Calculated properties

* TaIr₅Al₄ [#123], Nb_{Ta} defect, 1 in 4: optB86b-vdW density of states within about 0.4 eV of the Fermi energy 0.213 states/eV per atom